First-principles data

## tetragonal Mn4Co5 in I4/mmm
r2SCAN results
shear sound speed (polycrystalline): 3.484 km/s
elastic Debye temperature θ_D: 499.9 K

## ZrNbZn6 in Amm2
MACE-MPA-0 (machine-learned potential) results
shear sound speed (polycrystalline): 3.189 km/s
elastic Debye temperature θ_D: 419.2 K

## tetragonal Ta7Co in I4/mmm
PBEsol results
shear sound speed (polycrystalline): 2.134 km/s
elastic Debye temperature θ_D: 279.2 K

## hexagonal VNiSi in P6_3/mmc
r2SCAN results
shear sound speed (polycrystalline): 3.699 km/s
elastic Debye temperature θ_D: 541.8 K

## Sr10N4SeS3 in P1
PBEsol results
shear sound speed (polycrystalline): 2.463 km/s
elastic Debye temperature θ_D: 281.0 K

## Cd4Se2STe in P1, P1 order with 80% unlike pairs
PET-OMat-S (machine-learned potential) results
shear sound speed (polycrystalline): 1.677 km/s
elastic Debye temperature θ_D: 179.8 K

## tetragonal KAlTe2 in P4_2/m
r2SCAN results
shear sound speed (polycrystalline): 0.893 km/s
elastic Debye temperature θ_D: 81.93 K

## Rb2PdPtO4 in P1
SevenNet-0 (machine-learned potential) results
shear sound speed (polycrystalline): 1.537 km/s
elastic Debye temperature θ_D: 181.6 K

## monoclinic Ta3AgAu in Cm
EAM (force field) results
remark: doubtful: it relaxed to a cell whose proportions differ from the given one's by over 8%
shear sound speed (polycrystalline): 1.709 km/s
elastic Debye temperature θ_D: 217.7 K

## monoclinic Tl4HClBr2 in P2/m
vdW-DF-C09 results
shear sound speed (polycrystalline): 1.020 km/s
elastic Debye temperature θ_D: 109.1 K

## tetragonal MnCo2Ni9 in I4/mmm, 67% unlike-species pairs, I4/mmm ordering
MEAM (force field) results
shear sound speed (polycrystalline): 3.136 km/s
elastic Debye temperature θ_D: 467.9 K

## monoclinic BaSr2MgTe4 in P2/m
r2SCAN results
shear sound speed (polycrystalline): 2.021 km/s
elastic Debye temperature θ_D: 201.5 K